First-principles data

At the MACE-MPA-0 (machine-learned potential) level, a Fe substitutional on vanadium (Fe_V) in TiV2Si6 (C222, #21) (on 1 of 8 sublattice sites) shows a substitution energy of 1.16 eV.
According to optPBE-vdW, a Ni substitutional on Pt (Ni_Pt) in RuPtAl2 (P4/mmm, #123) (on 1 of 8 sublattice sites) (remark: doubtful: it includes the strain energy of another functional's geometry) has a substitution energy of 0.76 eV.
According to DFT (r2SCAN), Hf substituting for In in AgInTe2 (I-42d) (1 in 8) has a substitution energy of 0.27 eV.
According to DFT (r2SCAN), an Au substitutional on Mo (Au_Mo) in Chevrel-phase Mo3Te4 (on 1 of 12 sublattice sites) has a substitution energy of 1.29 eV.
According to DFT (r2SCAN), a Ca substitutional on Mg (Ca_Mg) (site 3 of 3) in Mg3Zn5O8 (R3m, #160) (on 1 of 9 sublattice sites) has a substitution energy of 0.16 eV.
At the r²SCAN+D3(BJ)-ATM level, Bi substituting for Si in Ti3SiO8 (P2/m) (1 in 4) shows a substitution energy of 6.18 eV.
According to DFT (r2SCAN), an Al substitutional on B (Al_B) (site 1 of 3) in NbVMo2B4 (Amm2, #38) (on 1 of 12 sublattice sites) has a substitution energy of 2.91 eV.
At the DFT (r2SCAN) level, Ge substituting for W in D019 WIr3 (P63/mmc) (1 in 6) shows a substitution energy of 1.22 eV.
At the DFT-PBEsol level, P substituting for O in zircon-type LuVO4 (I41/amd) (1 in 24) shows a substitution energy of 6.93 eV.
According to DFT (r2SCAN), a N substitutional on P (N_P) (site 1 of 2) in In6P2As3Sb (P3m1, #156) (on 1 of 6 sublattice sites) has a substitution energy of 1.67 eV.
At the r²SCAN+D3(BJ)-ATM level, a Te substitutional on Zn (Te_Zn) in wolframite-type ZnWO4 (on 1 of 4 sublattice sites) shows a substitution energy of 5.43 eV.
At the DFT-PBEsol level, a Pb substitutional on In (Pb_In) in Nb4InGaB2 (P-6m2, #187) (on 1 of 4 sublattice sites) shows a substitution energy of 0.25 eV.